Calculated properties

CoNi2Sn6 (space group No. 139); DFT-LDA; mean density of states in a window of roughly ±0.2 eV centred on EF 0.401 states/eV per atom
MgZnO2 (space group No. 187), +0.8% uniaxial strain along [0001]; rigid-ion Morse (force field); volume per atom 11.1 Å^3/atom
ZnSnAs2 (space group No. 115); DFT-LDA; calculated electronic band gap 0.00 eV [experiment: ZnSnAs2 (chalcopyrite, I-42d): band gap 0.73 eV (at Γ)]
W3Mo5N8 (space group No. 187), at 20 GPa; r²SCAN; volume per atom 9.6 Å^3/atom
Hf2ZrTiO8 (space group P-4m2), +2.4% biaxial strain in the (001) plane; GW (G0W0@PBE); calculated Eg^dir 4.260 eV
La2TaAsO8 (space group Cm), -3% biaxial strain in the (001) plane; CHGNet 0.3.0 (machine-learned potential); E_strained − E_unstrained 9.118 meV/atom; average in-plane stress (σxx + σyy)/2 (tensile > 0) -3.524 GPa
Ca2ScNbO6 (space group No. 123); GGA-PBEsol; crystallographic density Dx 4.101 g/cm^3; average nearest-neighbor distance 2.096 angstrom; a-axis length 3.983 angstrom; lattice parameter c 8.017 angstrom; mean distance d_avg of the 12 nearest atoms from the Ca site 2.837 angstrom
Mo3Al (space group Immm), +3% shear strain between [010] and [001]; r²SCAN; average nearest-neighbor distance 2.658 angstrom; d_min(Al–first shell) 2.717 angstrom; distance from Al to its farthest first-shell neighbor 3.177 angstrom
WVS3Se (space group P3m1); DFT-LDA; mean density of states in a window of roughly ±0.4 eV centred on EF 0.342 states/eV per atom; spin polarization ratio near the Fermi energy -10.40 %; largest local magnetic moment (spin contribution) 0.592 μB
spinel ZnCr2Se4, -1.6% uniaxial strain along [111]; GGA-PBE; a-axis length 10.56 angstrom; crystallographic density Dx 5.471 g/cm^3; average nearest-neighbor distance 2.492 angstrom; d_min(Cr–first shell) 2.534 angstrom; distance from Cr to its farthest first-shell neighbor 2.539 angstrom; mean lateral strain ε_lat 0.431 % [experiment: unstrained ZnCr2Se4 (spinel, Fd-3m): a = 10.494 Å, density 5.55 g/cm³ (X-ray)]
PbSnSSe (space group Amm2), -2% uniaxial strain along [100]; rev-vdW-DF2; E_strained − E_unstrained 1.850 meV/atom; axial stress under uniaxial loading (tensile positive) -1.099 GPa
HfMoSi4 (space group No. 22); MACE-MPA-0 (machine-learned potential); G_VRH 105.7 GPa; Hill Young's modulus EH 266.6 GPa
GaBNP (space group No. 187); DFT-LDA; CBM effective mass 0.20 m0
willemite-II Si3N4 (space group I-43d), +1% biaxial strain in the (111) plane; SevenNet-l3i5+D3(BJ) (machine-learned potential); E_strained − E_unstrained 3.610 meV/atom; average in-plane stress (σxx + σyy)/2 (tensile > 0) 5.955 GPa
Hf3ZrSe3STe4 (space group Cm); PBE+D3(BJ); a-axis length 26.35 angstrom; b lattice parameter 3.778 angstrom; lattice parameter c 6.551 angstrom; crystallographic density Dx 7.379 g/cm^3; average nearest-neighbor distance 2.701 angstrom; angle β between the conventional lattice vectors a and c 104.0 °
corundum V2O3 (space group No. 167), -1% biaxial strain in the (10-10) plane; GGA-PBEsol; lattice parameter c 14.10 angstrom; crystallographic density Dx 5.346 g/cm^3; average nearest-neighbor distance 1.938 angstrom; d_min(V–first shell) 1.938 angstrom; distance from V to its farthest first-shell neighbor 2.013 angstrom; relative change in the (10-10) interplanar spacing 1.097 % [experiment: unstrained V2O3 (R-3c): density 4.87 g/cm³ (293 K); unstrained V2O3 (corundum, R-3c): a = 4.952, c = 14.003 Å (single crystal, metallic phase)]
Zn2SbBr (space group No. 160); PBE+D3(BJ); crystallographic density Dx 4.818 g/cm^3; average nearest-neighbor distance 2.600 angstrom; a-axis length 4.402 angstrom; mean distance d_avg of the 4 nearest atoms from the Sb site 2.552 angstrom
Gd3Co6Sn5 (space group No. 71); PBE+U; a-axis length 4.321 angstrom; b lattice parameter 9.759 angstrom; lattice parameter c 12.45 angstrom
NiAs-type CrTe (space group No. 194), -1% uniaxial strain along [11-20]; r²SCAN; mean density of states in a window of roughly ±0.2 eV centred on EF 0.364 states/eV per atom; Fermi velocity averaged over the Fermi surface 4.139 10⁵ m/s; spin polarization ratio near the Fermi energy 99.82 %; largest local magnetic moment (spin contribution) 3.850 μB; E_strained − E_unstrained 0.312 meV/atom; axial stress under uniaxial loading (tensile positive) -0.448 GPa [experiment: unstrained CrTe (NiAs type, P63/mmc): ordered moment 2.45 μB (for Cr)]
CsInI4 (space group No. 65); GGA-PBEsol; formation energy -0.96 eV atom⁻¹
hcp Cu (space group P63/mmc); PET-OMat-S (machine-learned potential); G_VRH 48.06 GPa; Hill Young's modulus EH 129.6 GPa; C11 212.0 GPa; C12 123.3 GPa; C13 92.07 GPa; C33 245.4 GPa [experiment: Cu (fcc, Fm-3m): shear modulus 44 GPa, Young's modulus 120 GPa]
Ba2ZnS3 (space group No. 62), -1.5% biaxial strain in the (001) plane; WC; hole conductivity effective mass (directional harmonic mean) 0.726 m0; E_strained − E_unstrained 3.286 meV/atom; average in-plane stress (σxx + σyy)/2 (tensile > 0) -1.413 GPa
CaSi2 (space group No. 191), on the lattice of BaSi2; GGA-PBEsol; calculated electronic band gap 0.00 eV [experiment: unstrained CaSi2 (Cc type, tetragonal): band gap 0 eV (a metal, no gap)]
Mg3CdZn4O8 (space group No. 6); GGA-PBE; a-axis length 5.773 angstrom; b lattice parameter 3.334 angstrom; lattice parameter c 10.67 angstrom; crystallographic density Dx 4.648 g/cm^3; average nearest-neighbor distance 2.003 angstrom; angle β between the conventional lattice vectors a and c 90.03 °